{"formula": "trigonal ordered Mg1.5Zn0.5MnP2", "sg": "P3m1, no. 156", "xc": "r2SCAN+rVV10", "formation energy [eV per atom]": -0.63}
{"formula": "(POBr3)2(Br2)", "sg": "P-1", "xc": "r2SCAN+D4", "magnetic moment [μB per atom]": 0.00}
{"formula": "BaSrBiSbO6", "sg": "F-43m", "xc": "DD-r2SCANH with spin-orbit coupling", "calculated band gap [eV]": 3.22}
{"formula": "hexagonal BaPb2F6", "sg": "P-62m, no. 189", "xc": "PBE0", "formation energy [eV per atom]": -2.92}
{"formula": "BaAu2H8", "sg": "I4/mmm", "xc": "DFT (r2SCAN)", "formation energy [eV per atom]": -0.07}
{"formula": "cubic CdTl3", "sg": "Pm-3m, no. 221", "xc": "DFT (r2SCAN)", "volume [Å³ per atom]": 28.2}
{"formula": "monoclinic BeSe2O5", "sg": "C2, no. 5", "xc": "r2SCAN+rVV10", "formation energy [eV per atom]": -1.33}
{"formula": "Fr4BaU3O12", "sg": "Im-3", "xc": "hybrid DFT (HSE06)", "calculated least direct gap [eV]": 4.03}